AuAl2 (Fm-3m), Mn migration by the vacancy mechanism, on Al's site, paired with a vacancy of Al by DFT-r2SCAN -> Bader charge of Mn (in the lowest state) 0.85 e, magnetic moment of Mn (in the lowest state) 4.20 μB, relaxation volume (in the lowest state) -0.9 Å³, shortest Mn-Au distance (in the lowest state) 2.66 Å, shortest Mn-Al distance (in the lowest state) 2.99 Å
VN (#187), vacancy-assisted Mn migration, on N's site, paired with a vacancy of N by DFT-r2SCAN -> Bader charge of Mn (in the lowest state) -0.73 e, magnetic moment of Mn (in the lowest state) 0.13 μB, relaxation volume (in the lowest state) 8.8 Å³, shortest Mn-N distance (in the lowest state) 1.99 Å, shortest Mn-V distance (in the lowest state) 2.04 Å
Re (P63/mmc), Mn migration by the vacancy mechanism, on Re's site, paired with a vacancy of Re by DFT-r2SCAN -> Bader charge of Mn (at the transition state) 0.46 e, magnetic moment of Mn (at the transition state) 2.69 μB, relaxation volume (at the transition state) -5.4 Å³, shortest Mn-Re distance (at the transition state) 2.52 Å
MoP (#187), Mn(P) center by DFT-r2SCAN -> Bader charge of Mn 0.32 e, magnetic moment of Mn 3.37 μB, relaxation volume 3.3 Å³, shortest Mn-Mo distance 2.54 Å, shortest Mn-P distance 3.11 Å